trigonal AlBaAs$_2$O$_8$ [P$\bar{3}$m1]
functional: HSE06 hybrid DFT
V/N: 14.9 Å³ per atom

cubic MnCr$_2$Ta [F$\bar{4}$3m], (111) in-plane biaxial strain of +2.4%
functional: HSE06 hybrid DFT
V/N: 13.0 Å³ per atom

rhombohedral Al$_2$CuNaO$_4$ [R$\bar{3}$m], superlattice period 1 + 1
functional: SevenNet-0 (machine-learned potential)
enthalpy of formation: -2.19 eV per atom

ZrSnSe2Te2 [P3m1]
functional: r2SCAN+rVV10
ρ: 5.962 g/cm³
mean NN distance: 2.785 Å
cell length a: 3.930 Å
c-axis length: 12.97 Å
avg. NN distance at the Sn site (6 neighbors): 2.824 Å